Simulation summary

With DFT (r2SCAN), we obtain for a (101)-oriented LaNi2Si2 surface (space group I4/mmm) (top layer a half-occupied layer of La, then Ni) a surface energy per unit area of 1.60 J m-2.
With r²SCAN+rVV10, we obtain for a (10-1)-oriented C8H4O4Sn surface (space group C2) (top layer O, then HO) a surface energy per unit area of 0.25 J m-2.
Calculations on a (0001)-oriented Sb2Te2S surface (space group R-3m) (top layer Te, then Sb) with r²SCAN+rVV10 yield a surface energy per unit area of 0.16 J m-2.
With DFT (r2SCAN), we obtain for a (001)-oriented YCo3P2 surface (space group Pmmn) (top layer Y, then 2 Co) a surface energy per unit area of 1.78 J m-2.
Calculations on a (010)-oriented Cu2Fe2Ge4O13 surface (space group P21/m) (top layer a half-occupied layer of Cu, then Fe, 4 O, Ge4O5, 4 O, Fe, 2 Cu and Fe) with r²SCAN+U yield a surface energy per unit area of 1.00 J m-2.
With DFT (r2SCAN), we obtain for a (100)-oriented B2SeS2 surface (space group I41md) (top layer B (out of BS), then S (out of BS) and B2Se2S2) a surface energy per unit area of 0.75 J m-2.
With r²SCAN+rVV10, we obtain for a (001)-oriented Bi-IV surface (top layer a half-occupied layer of Bi, then Bi) a surface energy per unit area of 0.49 J m-2. When Bi (phase not stated) is measured, the mean surface energy is 0.5 J/m² (513 K).
Calculations on a (10-1)-oriented CsNS2O4F2 surface (space group P21/c) (top layer O, then N) with DFT (r2SCAN) yield a surface energy per unit area of 0.12 J m-2.
With DFT (r2SCAN), we obtain for a (0001)-oriented Sc2S3 surface (space group R-3) (top layer a half-occupied layer of Sc, then 3 S) a surface energy per unit area of 0.76 J m-2.
With DFT (r2SCAN), we obtain for the (010) surface of Sc2Mn2GeSiC (space group Cm) (ending in Sc2Mn2GeSiC over Sc2Mn2GeSiC) a surface energy per unit area of 1.91 J m-2.
With DFT (r2SCAN), we obtain for a (100)-oriented MnIrSi surface (space group Pnma) (top layer Mn, then Ir) a surface energy per unit area of 1.92 J m-2.
Calculations on a (10-10)-oriented Zr6CN surface (space group P-31c) (top layer a half-occupied layer of Zr4N2, then Zr4C) with DFT (r2SCAN) yield a surface energy per unit area of 1.99 J m-2.
With DFT (r2SCAN), we obtain for the (010) surface of La3Au4Al2 (space group C2/m) (ending in La3Au4Al2 over La3Au4Al2) a surface energy per unit area of 1.17 J m-2.
With DFT (r2SCAN), we obtain for the (010) surface of InGa3N4 (space group Cm) (ending in InGa3N4 over InGa3N4) a surface energy per unit area of 1.65 J m-2.
Calculations on the (010) surface of CuMg2(PO4)2 (space group P-1) (ending in half a plane of Cu over O) with DFT (r2SCAN) yield a surface energy per unit area of 0.84 J m-2.
Calculations on a (110)-oriented CsBeAsO4 surface (space group Pna21) (top layer a half-occupied layer of O, then 2 Cs) with DFT (r2SCAN) yield a surface energy per unit area of 0.38 J m-2.
With DFT (r2SCAN), we obtain for a (010)-oriented double perovskite Ca2InOsO6 surface (top layer O, then O) a surface energy per unit area of 1.44 J m-2.
With DFT (r2SCAN), we obtain for the (121) surface of Mg2SiSe4 (space group Pnma) (ending in Se over 2 Se) a surface energy per unit area of 0.43 J m-2.
Calculations on a (100)-oriented Al4SbAs3 surface (space group P-43m) (top layer a half-occupied layer of SbAs, then 2 Al) with r²SCAN+rVV10 yield a surface energy per unit area of 1.20 J m-2.
Calculations on the (121) surface of La3VO5(OH)3 (space group P21/m) (ending in H (out of VO2H) over O (out of O2H), OH (out of O2H), 4 O, VO2 (out of VO2H) and 3 La) with r²SCAN+U yield a surface energy per unit area of 0.65 J m-2.
Calculations on a (110)-oriented Ti3VN4 surface (space group Cmmm) (top layer a half-occupied layer of Ti, then 2 N) with DFT (r2SCAN) yield a surface energy per unit area of 3.12 J m-2.
Calculations on a (101)-oriented Nb5Ge3 surface (space group I4/mcm) (top layer a half-occupied layer of Nb, then Ge) with DFT (r2SCAN) yield a surface energy per unit area of 2.30 J m-2.
With DFT (r2SCAN), we obtain for a (0001)-oriented CaMn2P2 surface (space group P-3m1) (top layer a half-occupied layer of Ca, then P) (remark: The ionisation energy lies outside the usual range, so it may be wrong) a surface energy per unit area of 1.28 J m-2.
Calculations on a (110)-oriented Li3Au surface (space group Fm-3m) (top layer Li3Au, then Li3Au) with DFT (r2SCAN) yield a surface energy per unit area of 0.67 J m-2.
Calculations on the (101) surface of LuAsO4 (space group I41/amd) (ending in Lu over 2 O) with DFT (r2SCAN) yield a surface energy per unit area of 1.19 J m-2.
With DFT (r2SCAN), we obtain for a (001)-oriented SrAgAl6 surface (space group P4/mmm) (top layer a half-occupied layer of Sr, then Al) a surface energy per unit area of 1.05 J m-2.
Calculations on a (100)-oriented half-Heusler MgAuSn surface (top layer a half-occupied layer of Au, then MgSn) with DFT (r2SCAN) yield a surface energy per unit area of 0.99 J m-2.
With DFT (r2SCAN), we obtain for a (101)-oriented Hf2NbSb surface (space group P4/mmm) (top layer a half-occupied layer of Nb, then Hf) a surface energy per unit area of 1.81 J m-2.
With r²SCAN+rVV10, we obtain for a (111)-oriented TlHgAsS3 surface (space group Cmce) (top layer S, then TlS) a surface energy per unit area of 0.35 J m-2.
With DFT (r2SCAN), we obtain for the (10-1) surface of Ca2VN3 (space group C2/c) (ending in CaV over CaN2) a surface energy per unit area of 1.21 J m-2.
With r²SCAN+rVV10, we obtain for a (10-11)-oriented Pr3TiSb5 surface (space group P63/mcm) (top layer a half-occupied layer of PrSb, then Sb) a surface energy per unit area of 0.99 J m-2.
With r²SCAN+rVV10, we obtain for the (110) surface of Sr3Al2As4 (space group C2/c) (ending in Sr over As) a surface energy per unit area of 0.88 J m-2.